formula  symmetry  case  experiment  functional  result
cubic aluminum phosphide(110) slab  -  3.9 Å film  bulk AlP (zincblende, F-43m): smallest direct gap 3.62 eV (298 K)  PBEsol  calculated Eg^dir 2.337 eV
Cd2HgTe3  P3m1  Ga substituting for Cd (site 2 of 2), 25% Ga  -  LAK  calculated highest occupied to lowest unoccupied eigenvalue gap 0.000 eV
SnSiC2  P3m1, trigonal  Bi atom occupying a Sn lattice site (site 3 of 3), 16.7% Bi  -  PW91  calculated highest occupied to lowest unoccupied eigenvalue gap 0.187 eV
TiTaSi4(110) slab  F222, orthorhombic  6.2 Å film  -  r2SCAN  E_vac − EF 4.2 eV